Crystal & System & Functional & Remark & Result \\
\hline
the aqueous reaction H2O2 + Y(OH)2(OYCl2(H2O))(H2O) → YCl2(OOH)(H2O) + Y(OH)3(H2O) & undissociated molecules at 1 mol/L in pure water, no explicit solvent & PBE0-D3(BJ)/SMD//B3LYP-D4 & checked against only a few measurements & Gibbs free energy change for the reaction at 25 °C 34.8 kJ/mol \\
HCl + GeF(OH)3 reaction yielding HF + GeCl(OH)3 in water & undissociated molecules at 1 mol/L in pure water, no explicit solvent & ωB97M-V/SMD//B3LYP-D4 & checked against only a few measurements; the continuum hydrates HF too weakly & Gibbs free energy change for the reaction at 25 °C -4.4 kJ/mol; reaction electronic energy -11.5 kJ/mol \\
HCl + InCl2(PH2)(H2O) reaction yielding PH3 + InCl3(H2O) in water & undissociated molecules at 1 mol/L in pure water, no explicit solvent & DLPNO-CCSD(T)/CBS//B3LYP-D4 plus ωB97M-V/SMD solvation & checked against only a few measurements & Gibbs free energy change for the reaction at 25 °C -51.1 kJ/mol \\
HF + SiH3(NHSiH3) reaction yielding SiH3F + SiH3(NH2) in water & undissociated molecules at 1 mol/L in pure water, no explicit solvent & DLPNO-CCSD(T)/CBS//B3LYP-D4 plus ωB97M-V/SMD solvation & checked against only a few measurements; the continuum hydrates HF too weakly & Gibbs free energy change for the reaction at 25 °C -60.4 kJ/mol \\
SiF3(OSiH3) + H2O reaction yielding SiH3(OH) + SiF3(OH) in water & undissociated molecules at 1 mol/L in pure water, no explicit solvent & PBE0-D3(BJ)/SMD//B3LYP-D4 & checked against only a few measurements & Gibbs free energy change for the reaction at 25 °C 1.7 kJ/mol \\
H3PO4 + Ge(OH)3(OGeF2(OH)) → P(O)(OH)2(OGeF2(OH)) + Ge(OH)4 (in aqueous solution) & undissociated molecules at 1 mol/L in pure water, no explicit solvent & PBE0-D3(BJ)/SMD//B3LYP-D4 & checked against only a few measurements & Gibbs free energy change for the reaction at 25 °C 14.6 kJ/mol \\
NH2OH + Si(NH2)4 reaction yielding NH3 + Si(NH2)3(ONH2) in water & undissociated molecules at 1 mol/L in pure water, no explicit solvent & PBE0-D3(BJ)/SMD//B3LYP-D4 & checked against only a few measurements & Gibbs free energy change for the reaction at 25 °C -35.1 kJ/mol \\
CH3COOH + Si(OH)2(OSiH3)2 → Si(OH)2(OSiH3)(OC(O)(CH3)) + SiH3(OH) in water & undissociated molecules at 1 mol/L in pure water, no explicit solvent & r²SCAN-D4/SMD//B3LYP-D4 & checked against only a few measurements & Gibbs free energy change for the reaction at 25 °C 28.1 kJ/mol \\
HF + SiH3Cl reaction yielding HCl + SiH3F in water & undissociated molecules at 1 mol/L in pure water, no explicit solvent & DLPNO-CCSD(T)/CBS//B3LYP-D4 plus ωB97M-V/SMD solvation & checked against only a few measurements; the continuum hydrates HF too weakly & Gibbs free energy change for the reaction at 25 °C -26.1 kJ/mol \\
aqueous HF + Hf(OH)3(NHHf(OH)3) reaction that gives Hf(OH)3(NH2) + HfF(OH)3 & undissociated molecules at 1 mol/L in pure water, no explicit solvent & LC-ωPBE-D3(BJ)/SMD//B3LYP-D4 & checked against only a few measurements; the continuum hydrates HF too weakly & Gibbs free energy change for the reaction at 25 °C -115.7 kJ/mol \\
H2O + SiH2(SiH3)2 reaction yielding SiH2(OH)(SiH3) + SiH4 in water & undissociated molecules at 1 mol/L in pure water, no explicit solvent & DLPNO-CCSD(T)/CBS//B3LYP-D4 plus ωB97M-V/SMD solvation & checked against only a few measurements & Gibbs free energy change for the reaction at 25 °C -66.5 kJ/mol \\
formation of Sn(OH)3(OC(O)(CH3)) and Sn(OH)4 from Sn(OH)3(OSn(OH)3) and CH3COOH in water & undissociated molecules at 1 mol/L in pure water, no explicit solvent & ωB97M-V/C-PCM//B3LYP-D4 & checked against only a few measurements & Gibbs free energy change for the reaction at 25 °C 21.0 kJ/mol \\
the aqueous reaction H2O2 + GeH3(OH) → H2O + GeH3(OOH) & undissociated molecules at 1 mol/L in pure water, no explicit solvent & DLPNO-CCSD(T)/CBS//B3LYP-D4 plus ωB97M-V/SMD solvation & checked against only a few measurements & Gibbs free energy change for the reaction at 25 °C 5.1 kJ/mol \\
HF + Si(NH2)3(NHSiH3) reaction yielding NH3 + SiF(NH2)2(NHSiH3) in water & undissociated molecules at 1 mol/L in pure water, no explicit solvent & PBE0-D3(BJ)/SMD//B3LYP-D4 & checked against only a few measurements; the continuum hydrates HF too weakly & Gibbs free energy change for the reaction at 25 °C -90.0 kJ/mol \\
the aqueous reaction Si(OH)(NH2)2(NHSiH3) + H2O2 → SiH3(NH2) + Si(OH)(NH2)2(OOH) & undissociated molecules at 1 mol/L in pure water, no explicit solvent & LC-ωPBE-D3(BJ)/SMD//B3LYP-D4 & checked against only a few measurements & Gibbs free energy change for the reaction at 25 °C -16.4 kJ/mol \\
CH3C(O)OOH + GeH(GeH3)2(SiH3) reaction yielding CH3COOH + GeH(GeH3)2(OSiH3) in water & undissociated molecules at 1 mol/L in pure water, no explicit solvent & LC-ωPBE-D3(BJ)/SMD//B3LYP-D4 & checked against only a few measurements & Gibbs free energy change for the reaction at 25 °C -412.1 kJ/mol \\